With harmonic transition-state theory on RPBE//rev-vdW-DF2, we obtain for CH3CH2OH* dissociation to CH3CH2O* + H* on Cl/Ru(0001) with 5.9 Cl atoms/nm² (1.02 nm² cell) (remark: any barrier to entering the layer is left out) a base-10 logarithm of the reaction probability per incident gas molecule at 300 °C, if not blocked by the layer of -10.5.